DFT results

* UTeSe (P4/nmm): GGA-PBE mass density 9.38 g/cm^3, ΔE vs. competing phases 133 meV/atom, E_coh per atom 4.56 eV atom⁻¹, N(EF) 1.59 per eV per atom
* NiO3V (C2/m, No. 12): r²SCAN mass density 5.29 g/cm^3, E_coh per atom 5.58 eV atom⁻¹
* C2VW (R-3m, No. 166): r²SCAN mass density 11.09 g/cm^3, ΔE vs. competing phases 236 meV/atom, E_coh per atom 7.12 eV atom⁻¹, N(EF) 0.51 per eV per atom
* CoBr2 (P-3m1): r2SCAN+rVV10 mass density 5.00 g/cm^3, ΔE vs. competing phases -182 meV/atom, E_coh per atom 3.28 eV atom⁻¹; vs experimental value: density = 4.909 g/cm³ (hexagonal, 298 K), cohesive energy = 2.99 eV per atom (heats of formation)